Calculated properties

Q: What does DFT (r2SCAN) give for a Zr$_{2}$BN(01-15) slab (space group No. 166)?
A: The surface energy per unit area is 2.28 J/m^2.

Q: What does DFT (r2SCAN) give for the (10-13) surface of Ti2Ni3Zn (space group P63/mmc)?
A: The surface energy per unit area is 2.02 J/m^2.

Q: What does DFT (r2SCAN) give for the (210) surface of Hf3Zr2Si4 (space group P41212)?
A: The surface energy per unit area is 2.17 J/m^2.

Task: estimate the DFT (r2SCAN) result for a FeNaK$_{2}$O$_{3}$(201) slab (space group No. 67).
Answer: surface energy per unit area 0.71 J/m^2

Task: estimate the DFT (r2SCAN) result for an InTa$_{2}$Ti$_{2}$(01-15) slab (space group No. 166).
Answer: surface energy per unit area 1.92 J/m^2

Task: estimate the r²SCAN+U result for a wurtzite zinc monoxide(10-10) slab (space group No. 186).
Answer: surface energy per unit area 1.11 J/m^2

Task: estimate the DFT (r2SCAN) result for a CoTa$_{5}$(001) slab (space group No. 12).
Answer: surface energy per unit area 2.74 J/m^2

Q: What does DFT (r2SCAN) give for an Al$_{3}$Co$_{4}$Fe(310) slab (space group No. 229)?
A: The surface energy per unit area is 2.59 J/m^2.

Q: What does DFT (r2SCAN) give for a WScN$_{3}$(10-10) slab (space group No. 161)?
A: The surface energy per unit area is 1.75 J/m^2.

Task: estimate the DFT (r2SCAN) result for a Pt$_{3}$Pd$_{2}$Sr(30-31) slab (space group No. 191).
Answer: surface energy per unit area 1.55 J/m^2

Q: What does r²SCAN+rVV10 give for a NiSc$_{3}$Si$_{3}$(001) slab (space group No. 12) (NSP calculation)?
A: The surface energy per unit area is 1.72 J/m^2.

Q: What does DFT (r2SCAN) give for a Hf$_{2}$YN$_{3}$(10-11) slab (space group No. 164)?
A: The surface energy per unit area is 1.99 J/m^2.

Q: What does DFT (r2SCAN) give for the (211) surface of Ca2Ga2O5 (space group Ima2)?
A: The surface energy per unit area is 1.39 J/m^2.

Q: What does DFT (r2SCAN) give for an Al$_{7}$Cu$_{2}$Y$_{3}$(01-12) slab (space group No. 166)?
A: The surface energy per unit area is 1.39 J/m^2.

Q: What does DFT (r2SCAN) give for a (331) slab of magnesium ferrite (MgFe$_{2}$O$_{4}$) (space group No. 227) (remark: may be polar)?
A: The surface energy per unit area is 1.44 J/m^2.

Task: estimate the r²SCAN+rVV10 result for a (20-25) slab of icosahedral boron arsenide (B$_{6}$As).
Answer: surface energy per unit area 3.16 J/m^2

Q: What does r²SCAN+rVV10 give for the (112) surface of ZnGa2GeN4 (space group I-42m) (remark: may be polar)?
A: The surface energy per unit area is 2.75 J/m^2.

Q: What does DFT (r2SCAN) give for a Sc$_{3}$GeN$_{2}$(10-12) slab (space group No. 194)?
A: The surface energy per unit area is 1.75 J/m^2.

Q: What does DFT-PBEsol give for an AlCo$_{2}$Pr$_{2}$(001) slab (space group No. 71) (NSP calculation)?
A: The surface energy per unit area is 1.04 J/m^2.

Task: estimate the r²SCAN+rVV10 result for the (110) surface of Ba4BiAsO (space group I4mm).
Answer: surface energy per unit area 0.56 J/m^2

Q: What does DFT (r2SCAN) give for a GdNaSe$_{2}$(10-17) slab (space group No. 166)?
A: The surface energy per unit area is 0.47 J/m^2.

Task: estimate the DFT-PBEsol result for an InY$_{2}$(10-12) slab (space group No. 194).
Answer: surface energy per unit area 1.18 J/m^2

Q: What does DFT (r2SCAN) give for an AlZr$_{3}$C$_{2}$ MAX phase(10-10) slab?
A: The surface energy per unit area is 1.88 J/m^2.

Task: estimate the r²SCAN+rVV10 result for a (10-1) slab of tetrafluorobenzoquinone (C$_{6}$O$_{2}$F$_{4}$) (space group No. 14).
Answer: surface energy per unit area 0.14 J/m^2

Task: estimate the DFT (r2SCAN) result for an ordered ZnTe$_{0.875}$S$_{0.125}$(210) slab (space group No. 216).
Answer: surface energy per unit area 0.56 J/m^2

Q: What does DFT-PBEsol give for a Nb$_{3}$B$_{2}$(110) slab (space group No. 127)?
A: The surface energy per unit area is 3.65 J/m^2.

Task: estimate the r²SCAN+rVV10 result for the (221) surface of TiRh2Cu (space group P4/mmm).
Answer: surface energy per unit area 2.68 J/m^2

Q: What does DFT (r2SCAN) give for an InZr$_{3}$C(010) slab (space group No. 63)?
A: The surface energy per unit area is 1.62 J/m^2.

Task: estimate the DFT (r2SCAN) result for the (211) surface of Zr3Se (space group P42/n).
Answer: surface energy per unit area 1.46 J/m^2

Q: What does DFT (r2SCAN) give for the (100) surface of Cu2HgSiSe2S2 (space group C2)?
A: The surface energy per unit area is 0.31 J/m^2.

Task: estimate the DFT (r2SCAN) result for an ordered Mg$_{0.5}$Cd$_{0.5}$(111) slab (space group No. 51).
Answer: surface energy per unit area 0.67 J/m^2

Q: What does r²SCAN+rVV10 give for the (001) surface of Tb5HgSe4 (space group I4/m)?
A: The surface energy per unit area is 0.88 J/m^2.